Task: estimate the full matrix elements in PBEsol, on HSE06's bands result for AlCdAsSe (space group R3m) (carriers: holes).
Answer: mobility of holes computed using the full matrix elements 150 cm² V⁻¹ s⁻¹